formula & space group & theory & energy relative to the β-tin structure [meV/atom] \\
\hline
α-elemental tin & Fd$\bar{3}$m, No. 227 & PBEsol & 31.02 \\